Simulation summary

Zr4CoCu (space group P4/mmm) was studied in DFT (r2SCAN), where its largest sphere-integrated spin magnetic moment equals 1.54 μ_B.